First-principles data

ordered Cd<sub>0.5</sub>Zn<sub>0.5</sub>Cl<sub>2</sub>, free-standing 2D crystal, in-plane ε<sub>xx</sub> = ε<sub>yy</sub> = +3% | HSE06@PBE | computed band-gap energy 5.21 eV
Ti<sub>3</sub>Ni<sub>3</sub>Al<sub>2</sub> [Pm], -2% uniaxial strain parallel to [001] | DFT-PBEsol | computed band-gap energy 0.00 eV